Calculated properties

compound & space group & system & functional & result \\
\hline
Si$_3$C & P$\bar{4}$m2, No. 115 & neutral $\mathrm{O_{i}}$ defect, 32-atom host supercell & r2SCAN & D(E) averaged from about 0.4 eV below to about 0.4 eV above E$_F$ 0.119 states/eV per atom \\
InGaN$_2$ & Cm, No. 8 & (0 1 0) surface, 5.0 Å thin film & HSE06@PBE & ionization potential (IP) 6.16 eV \\